Computed values

## W3Mo2Si10 [I4/mmm]
GGA-PBEsol results
elastic stiffness coefficient c33: 547.4 GPa
elastic stiffness coefficient c44: 209.2 GPa
Hill-averaged Poisson ratio: 0.164